Computed values

## NdCu2Ge2 [I4/mmm]
DFT-HSE06 results
mean atomic volume: 17.6 Å³/atom